{"formula": "Pd2ThO6", "sg": "P-31m, #162", "xc": "r2SCAN+rVV10", "volume [Å³/atom]": 13}